Calculated properties

ωB97M-V//ωB97X-D3(BJ) gives gaseous Zr(OtBu)3 (name: tris(tert-butoxo)zirconium) (remark: not checked against measurements) an IE_v of 5.80 eV, an adiabatic ionisation potential (AIP) of 5.55 eV, a vertical EA of 0.23 eV, an adiabatic electron affinity (AEA) of 0.33 eV and an E(neutral) − E(anion) at the anion's equilibrium geometry of 0.34 eV. ωB97M-V/C-PCM//B3LYP-D4 gives the aqueous cleavage of the Si-Si bond of Si(SiH3)(CH3)(OH)-SiH3 (a cluster model of silicon with carbon) by HF2⁻ (3 further explicit waters, etchant at 1 mol/L, associative path) (remark: this method missed its lab check) a ΔG of the reactant complex vs. separated reactants (25 °C) of 21.2 kJ mol⁻¹, an activation free energy from the separated reactants to the first transition state (Si–F bond formation) at 25 °C of 57.2 kJ mol⁻¹, a ΔG of the first intermediate (adduct) vs. separated reactants at 25 °C of 43.2 kJ mol⁻¹, a Gibbs free energy of TS2 (Si–Si bond cleavage) relative to the separated reactants at 25 °C of 65.2 kJ mol⁻¹, a free energy of intermediate 2, with the bond cleaved and a new group on the centre, relative to the isolated reactants at 25 °C of 46.0 kJ mol⁻¹ and a relative free energy of TS3 (3 H transfers, 25 °C, isolated reactants = 0) of 50.2 kJ mol⁻¹. HSE gives Sr<sub>Hf</sub> in ZrHfO<sub>4</sub> in Pc (atomically ordered alloy, global-minimum geometry for each charge state q) (remark: not checked against measurements) an algebraically smallest eigenvalue of P<sub>ij</sub>, the elastic dipole tensor, in the 0 charge state (positive if the crystal expands) of 15.6 eV, an intermediate eigenvalue of the elastic dipole tensor in charge state 0 (positive for lattice expansion) of 18.4 eV and a P<sub>1</sub> in the 0 charge state (elastic dipole principal values ordered P<sub>1</sub> ≥ P<sub>2</sub> ≥ P<sub>3</sub>, positive for dilatation of the crystal) of 25.8 eV. transition-state theory on r2SCAN+rVV10 gives the reaction C5H7O2* + H* → Hacac at a full inhibitor layer of acetylacetone (enol) (bound by Hacac + OH* → C5H7O2* + H2O; 2.0 per nm²) on amorphous TiO2 with 4.1 OH per nm² (1.46 nm² cell) (remark: this method missed its lab check on layers' densities and losses; a higher saddle may lie on the way; one patch of a glass that a learned potential made; the loss may only thin the layer) a log10 of the net rate per site in s⁻¹ at 150 °C, ignoring competing reactions of -2.7, a log10 of the net rate per site in s⁻¹ at 250 °C, ignoring competing reactions of 1.3, a log10 of the net rate per site in s⁻¹ at 350 °C, ignoring competing reactions of 4.1 and a log10 of the net rate per site in s⁻¹ at 450 °C, ignoring competing reactions of 6.0. transition-state theory on optB88-vdW//r2SCAN+rVV10 gives the reaction MoO2Br2 → MoOBr2* + O* on clean C54-TiSi<sub>2</sub>(001) surface (supercell area 1.57 nm², p<sub>gas</sub> = 10 Pa) (remark: r2SCAN+rVV10 missed its lab check on sticking probabilities; a higher saddle may lie on the way; includes a rearrangement of the surface; other bonds change too; the product can fall back, so it assumes a further step that takes 1 s; the slab has a lower form; with estimated vibrations) a log10 of the net rate per site in s⁻¹ at 150 °C, ignoring competing reactions of -0.7, a log10 of the net rate per site in s⁻¹ at 250 °C, ignoring competing reactions of -0.3, a log10 of the net rate per site in s⁻¹ at 350 °C, ignoring competing reactions of -0.1 and a log10 of the net rate per site in s⁻¹ at 450 °C, ignoring competing reactions of 0.0. HSE gives Si on N's site in beta-Si3N4 in P63/m (in its lowest form at each charge) (remark: not checked against measurements) a relaxation volume for q = +2, E<sub>F</sub> at the VBM of 14.7 Å3 and an Ω<sub>rel</sub> for q = +2 with E<sub>F</sub> at the conduction-band minimum of 19.2 Å3. r²SCAN gives an O atom (bonded to 2 In and 1 Zn; 2.96 Å from the defect) at an O vacancy (charge +2; the missing O was bonded to 2 In and 1 Ga; nearest metals Ga at 2.0 Å, In at 2.4 Å, Zn at 2.8 Å, Ga at 2.8 Å and In at 2.8 Å) in amorphous InGaZnO4 of low density (4.75 g/cm³) (remark: such values missed their lab check; a learned potential made the glass; includes a lasting rearrangement of the glass) a ¹⁷O QCC (C_Q) of 4.53 MHz and an electric-field-gradient (EFG) asymmetry η of 0.52. ωB97M-V//ωB97X-D3(BJ) gives gaseous AuMe(C2H4) (name: (ethylene)(methyl)gold) a C 2p contribution to the orbital from which the electron is removed in vertical ionisation of 50 %, an Au 6s contribution to the orbital from which the electron is removed in vertical ionisation of 30 %, an Au 5d contribution to the orbital from which the electron is removed in vertical ionisation of 14 % and a root-mean-square radius of the orbital emptied on vertical ionisation of 1.7 Å.